4H-silicon carbide (P6₃mc, No. 186), Cl dopant on a C site (Cl_C), 4H polytype, C(h) site, q = -1, no phonon-carrier scattering, directionally averaged by PBEsol (partly with r²SCAN force constants) + T-matrix and Boltzmann transport (remark: the same calculation in r2SCAN missed its lab check on dopants that give free carriers; the defect's scattering is probably a little low; from a small supercell, whose images affect the defect strongly) → defect density required to reduce the lattice thermal conductivity by 10% at 300 K 3.6e+18 cm⁻³, defect density required to reduce the lattice thermal conductivity by 50% at 300 K 6.6e+19 cm⁻³
amorphous In-Ga-Zn-O (In:Ga:Zn = 5:1:6), Zn atom (bonded to 4 O; 2.57 Å from the defect) at interstitial H (charge -1; as a hydroxyl; nearest metals Zn at 2.5 Å, Zn at 2.6 Å, Ga at 2.7 Å, In at 2.7 Å and In at 2.8 Å) by r²SCAN (remark: not checked against measurements; a learned potential made the glass; it may ionize in a larger cell; metals trap two of the electrons, and in HSE06 such forms are almost never as stable as charge +1; includes a lasting rearrangement of the glass; without the cell's charged background, about 0.2 eV higher per unit of positive charge; with the core hole its sign may differ) → ΔEB(Zn 1s, initial state) with respect to the pristine-film Zn average 0.05 eV, initial-state zinc 1s core-electron binding energy minus that of the same atom without the defect 0.20 eV